r²SCAN+rVV10 gives the (100) surface of GaAs<sub>5</sub> (space group No. 55) an E<sub>vac</sub> − E<sub>VBM</sub> of 5.08 eV.

hybrid DFT (HSE06) gives AgCd<sub>2</sub>GaTe<sub>4</sub> (space group No. 121) a theoretical band gap E<sub>g</sub> of 1.41 eV.

r²SCAN+U gives ScAl<sub>2</sub>MoO<sub>6</sub> (space group No. 166) a modulus of rigidity (G) of 99 GPa and a Young's modulus (Y) of 256 GPa.

r²SCAN+rVV10 gives KNa<sub>3</sub>InGa<sub>3</sub>BiSb<sub>15</sub> (space group No. 6) an atomic volume of 31.4 Å3/atom.

DFT (r2SCAN) gives La<sub>3</sub>Cu<sub>4</sub>ScO<sub>8</sub> (space group No. 194) a total magnetic moment per atom of 0.00 Bohr magnetons per atom.

G0W0 from r²SCAN (with r²SCAN's spin-orbit coupling added) predicts that zincblende ZnS has a minimum vertical band gap from one-shot GW with spin-orbit coupling of 3.71 eV and a theoretical E<sub>g</sub>,dir − E<sub>g</sub> (G0W0+SOC) of 0.00 eV.

r²SCAN+rVV10 predicts that Ca3Hg2Se3 (space group P4/mmm) has an atomic volume of 26.0 Å3/atom.

In experiments on CaMg2Bi2 (P-3m1), the density is 5.8 g/cm³ (Al2CaSi2 type, direct density measurement). DFT (r2SCAN) gives CaMg<sub>2</sub>Bi<sub>2</sub> (space group No. 164) a density ρ of 5.59 g/cm³, a ΔE vs. competing phases of -92 meV/atom and a cohesive energy of the solid of 2.72 eV/atom.

r²SCAN+rVV10 gives VO(PO4) (space group P4/n) a r2SCAN-BTE κ<sub>l</sub> ∥ a at 300 K of 13.38 W m⁻¹ K⁻¹, a κ<sub>L</sub> along b at 300 K (r2SCAN, phonon BTE) of 13.38 W m⁻¹ K⁻¹, a κ<sub>ph</sub> ∥ c (300 K, BTE, r2SCAN) of 3.86 W m⁻¹ K⁻¹, a κ-weighted median phonon MFP (r2SCAN, BTE, 300 K) of 38.8 nm, an average lattice thermal conductivity κ<sub>L</sub> at 300 K without isotope scattering (Boltzmann transport equation, r2SCAN) of 10.22 W m⁻¹ K⁻¹ and a four-phonon contribution to the total scattering rate of heat-carrying phonons at 300 K (BTE, r2SCAN) of 8.3 %.

G0W0 from r²SCAN (with r²SCAN's spin-orbit coupling added) gives CaHg2Sb2 (space group I41/amd) a minimum vertical band gap from one-shot GW with spin-orbit coupling of 0.92 eV and a theoretical E<sub>g</sub>,dir − E<sub>g</sub> (G0W0+SOC) of 0.04 eV.

Boltzmann equation in r²SCAN gives Li<sub>2</sub>BeSiS<sub>4</sub> (space group No. 121) (temperature: 300) a mean κ<sub>lat</sub> at T = 300 K obtained by solving the phonon Boltzmann equation with r2SCAN force constants of 27.39 W m⁻¹ K⁻¹, a smallest principal value of the lattice thermal conductivity tensor at 300 K calculated with the r²SCAN functional of 14.6 W m⁻¹ K⁻¹, a max-to-min anisotropy ratio of the phonon thermal conductivity at 300 K from r²SCAN BTE calculations of 2.30, a mean phonon Γ/ω at 300 K (r2SCAN BTE) of 0.77 % and a Wigner coherence term as a fraction of the total lattice thermal conductivity at 300 K (r2SCAN, Boltzmann transport) of 0.61 %.

r²SCAN+rVV10 gives the (0001) surface of Ti3S4 (space group P-3m1) a γ<sub>surf</sub> of 0.23 J/m^2.

r²SCAN+rVV10 predicts that InGaSiSe2 (space group P3m1) has an atomic volume of 25.5 Å3/atom.

hybrid DFT (HSE06) predicts that MgZr<sub>4</sub>N<sub>6</sub> (space group No. 5) has a theoretical band gap E<sub>g</sub> of 1.59 eV.

DFT (r2SCAN) gives CuZn<sub>2</sub>GaSe<sub>4</sub> (space group No. 82) a total magnetic moment per atom of 0.00 Bohr magnetons per atom.

hybrid DFT (HSE06) gives B4As3P (space group Pmn21) an a-axis lattice thermal conductivity at 300 K (BTE, HSE06) of 308.68 W m⁻¹ K⁻¹, a κ<sub>lat</sub> along the b axis at 300 K from the phonon Boltzmann equation in HSE06 of 283.50 W m⁻¹ K⁻¹, a c-axis κ<sub>l</sub> at T = 300 K obtained by solving the BTE at the HSE06 level of 272.31 W m⁻¹ K⁻¹, a phonon mean free path at which the normalized cumulative κ<sub>L</sub> reaches 0.5 (BTE with HSE06, T = 300 K) of 655.2 nm, a HSE06-BTE average κ<sub>lat</sub> at 300 K with no isotope scattering of 302.64 W m⁻¹ K⁻¹ and a proportion of heat-carrying phonon scattering due to 4-phonon interactions at 300 K (Peierls-Boltzmann equation, HSE06 hybrid functional) of 6.0 %.